First-principles data

Crystal; Case; Method; in-plane ⟨Y_2D⟩ [N/m]
MoSe2; isolated sheet; Stillinger-Weber (force field); 103.2
MoS2; isolated sheet; Stillinger-Weber (force field); 97.71
Br2Pb; isolated sheet; r2SCAN; 14.84
AlB3P4; sheet; PET-OMAD-S+D3(BJ) (machine-learned potential); 98.90